Computed values

formula	symmetry	system	functional	result
FeCo2Sn	P4/mmm	-	PBEsol+DMFT	maximum long-time d-shell magnetic moment in the paramagnetic phase 2.538 μ_B; instantaneous d-shell moment (maximum over sites) 2.733 μ_B
KPdF6	R-3m	[1-100] axis strained by -3.6%, remaining dimensions unchanged	PBEsol+DMFT	maximum long-time d-shell magnetic moment in the paramagnetic phase 0.735 μ_B; instantaneous d-shell moment (maximum over sites) 1.387 μ_B
MoZrCN	P4mm	-	PBEsol+DMFT	maximum long-time d-shell magnetic moment in the paramagnetic phase 0.279 μ_B; instantaneous d-shell moment (maximum over sites) 1.760 μ_B; quasiparticle mass enhancement 1/Z 1.167
TiNbZn4	F-43m	-4.5% biaxial strain parallel to (001)	PBEsol+DMFT	maximum long-time d-shell magnetic moment in the paramagnetic phase 0.373 μ_B; instantaneous d-shell moment (maximum over sites) 1.821 μ_B; quasiparticle mass enhancement 1/Z 1.245
WMoSi3C5	R3m	-	PBEsol+DMFT	maximum long-time d-shell magnetic moment in the paramagnetic phase 0.137 μ_B; instantaneous d-shell moment (maximum over sites) 1.738 μ_B; quasiparticle mass enhancement 1/Z 1.053
Nb4Mo2Co7	R3m	-	PBEsol+DMFT	maximum long-time d-shell magnetic moment in the paramagnetic phase 0.481 μ_B; instantaneous d-shell moment (maximum over sites) 1.796 μ_B; quasiparticle mass enhancement 1/Z 1.373
TiMoAs	P-62m	-	PBEsol+DMFT	maximum long-time d-shell magnetic moment in the paramagnetic phase 0.104 μ_B; instantaneous d-shell moment (maximum over sites) 1.734 μ_B; quasiparticle mass enhancement 1/Z 1.135
Ta4Mo	R-3m	-	PBEsol+DMFT	maximum long-time d-shell magnetic moment in the paramagnetic phase 0.090 μ_B; instantaneous d-shell moment (maximum over sites) 1.718 μ_B; quasiparticle mass enhancement 1/Z 1.014